According to r2SCAN, tetragonal Sn3ZnO4 (P4mm) (remark: doubtful) has a hole mass (harmonic mean over directions) of 0.830 m_e.
According to r2SCAN, C15 Zn2Hf has a lowest optical phonon at the zone centre (negative if imaginary) of 102.2 cm⁻¹.
According to PBE0@PBE, triclinic GaAl5As4Sb2 (P1) (under biaxial strain of +1% in the (100) plane) has a computed band gap of 2.12 eV.
According to PW91, orthorhombic NbRuO4 (Cmmm) (under biaxial strain of +2% in the (001) plane) has a magnetic moment of 0.16 μB/atom.